Calculated properties

Mg2CdZnSe4 (P-4m2) by r2SCAN meta-GGA => cell volume per atom 26.0 Å³/atom
LaYGa2Ge2 (P-3m1) by PET-OMat-S (machine-learned potential) (remark: doubtful: this method may have relaxed the cell to another structure than the given one) => ΔE_f -0.70 eV atom⁻¹
Ru2AlSi (Fm-3m) by DFT-LDA => near-Fermi-level density of states (DOS, window half-width ≈ 0.2 eV) 0.436 states/eV per atom, ⟨v_F⟩ 6.036 10⁵ m/s
WPd3 (I4/mmm), at p = 5 GPa by r2SCAN meta-GGA => near-Fermi-level density of states (DOS, window half-width ≈ 0.2 eV) 0.603 states/eV per atom, ⟨v_F⟩ 4.255 10⁵ m/s